Calculated properties

reaction Si<sub>3</sub>H<sub>8</sub>* → SiH<sub>3</sub>SiH<sub>2</sub>* + SiH<sub>3</sub>* on Ni/Si-terminated NiSi(111) precovered with 0.6 iPr-dad per nm², 1.54 nm² cell, iPr-dad: 1,4-diisopropyl-1,4-diazabutadiene | optB88-vdW//rev-vdW-DF2 (remark: the same calculation in rev-vdW-DF2 missed its lab check on clean surfaces' barriers; a lower path, on which other bonds change too, may exist) | reverse activation barrier from the separately adsorbed products: 2.23 eV | transition-state level on the energy profile, with the gas-phase reactant as zero: 0.01 eV
O<sub>3</sub>* → O<sub>2</sub>* + O* on Rh(111) precovered with 9.9 CO/nm², lateral cell area: 1.01 nm² | optB88-vdW//rev-vdW-DF2 (remark: the same calculation in rev-vdW-DF2 missed its lab check on clean surfaces' barriers) | reverse activation barrier from the separately adsorbed products: 1.95 eV | transition-state level on the energy profile, with the gas-phase reactant as zero: -2.21 eV
the reaction Si3H8* → SiH3SiH2* + SiH3* on Si-terminated TaSi2(10-12) precovered with 11.8 Si per nm², 1.53 nm² cell | RPBE//rev-vdW-DF2 | reverse activation barrier from the separately adsorbed products: 2.78 eV | transition-state level on the energy profile, with the gas-phase reactant as zero: 1.66 eV
SiH<sub>3</sub>CH<sub>3</sub>* → SiH<sub>2</sub>CH<sub>3</sub>* + H* on the Ni-terminated δ-Ni<sub>2</sub>Si(100) surface (b < a < c setting) with 5.7 Cl/nm² preadsorbed, lateral cell area: 1.05 nm² | r²SCAN+rVV10//rev-vdW-DF2 (remark: the same calculation in rev-vdW-DF2 missed its lab check on clean surfaces' barriers; the layer rearranges into a higher form than its reference, and a lower one may exist; the saddle is mainly another motion than the bond's breaking) | reverse activation barrier from the separately adsorbed products: 0.55 eV
SiH<sub>2</sub>Cl<sub>2</sub>* → SiHCl<sub>2</sub>* + H* on Cl-precovered Co/Si-terminated CoSi(100) (8.5 Cl/nm²), lateral cell area: 1.17 nm² | r²SCAN+rVV10//rev-vdW-DF2 (remark: the same calculation in rev-vdW-DF2 missed its lab check on clean surfaces' barriers; the surface itself rearranges; the energy of spin polarization is rev-vdW-DF2's; getting through the layer probably has a higher barrier; the slab's lower magnetic state isn't used) | reverse activation barrier from the separately adsorbed products: 0.02 eV
surface step H<sub>2</sub>* → 2 H* over the Si-terminated (112) facet of the tetragonal polymorph of WSi<sub>2</sub> carrying 9.6 Cl per nm², lateral cell area: 1.24 nm² | optB88-vdW//rev-vdW-DF2 (remark: the same calculation in rev-vdW-DF2 missed its lab check on clean surfaces' barriers; the surface itself rearranges; the layer rearranges into a lower form than its reference; the barrier may be far too high, as the path may not begin at the reactant's lowest pose; the saddle has no imaginary mode on a rigid slab; counts from the reactant's rearranged layer; the search may have missed a lower arrangement of the layer; may include a further rebuilding of the surface; DFT didn't follow the whole path) | reverse activation barrier from the separately adsorbed products: 0.81 eV
reaction CH3* → CH2* + H* on Si-terminated CoSi2(111) precovered with 5.4 CH3 per nm², lateral cell area: 1.12 nm² | r²SCAN+rVV10//rev-vdW-DF2 (remark: the same calculation in rev-vdW-DF2 missed its lab check on clean surfaces' barriers; the surface itself rearranges; counts from the reactant's rearranged layer) | reverse activation barrier from the separately adsorbed products: 0.47 eV | coverage-induced shift of the transition-state energy from its clean-surface value, both relative to the gas phase: 0.28 eV
CH<sub>3</sub>OH* → CH<sub>3</sub>O* + H* on Ir(111) precovered with 7.8 CO/nm², lateral cell area: 1.03 nm² | RPBE//rev-vdW-DF2 (remark: the layer rearranges into a higher form than its reference, and a lower one may exist) | reverse activation barrier from the separately adsorbed products: 0.56 eV | transition-state level on the energy profile, with the gas-phase reactant as zero: 1.56 eV | coverage-induced shift of the transition-state energy from its clean-surface value, both relative to the gas phase: 0.80 eV
MoOCl<sub>4</sub>* → MoCl<sub>4</sub>* + O* on Mo(110) precovered with 10.7 CO/nm², lateral cell area: 1.12 nm² | RPBE//rev-vdW-DF2 (remark: it may split as it lands; a ligand has nearly left the adsorbed molecule; the layer rearranges into a higher form than its reference, and a lower one may exist; only an estimate, as no saddle converged) | reverse activation barrier from the separately adsorbed products: 1.83 eV